First-principles data

* monoclinic Rh₇In₃ (P2₁/m, #11), (102̄) facet: RPBE (remark: on (10−2), C next to Rh, O to In and Rh) E_ads(dissociated CO₂, adjacent fragments, RPBE) 0.28 eV